DFT results

Ta6FeP2 (P-62m) (+2.25% shear strain between [1-100] and [11-20]) was studied in HSE12s+SOC, where its electronic density of states near the Fermi level (within about 0.2 eV) equals 0.551 states/eV per atom, its elastic strain energy equals 2.563 meV/atom and its τ equals 2.466 GPa.

rhombohedral C3H12AlN (R3m, No. 160) was studied in optB88-vdW, where its mean atomic volume equals 9.2 A^3/atom.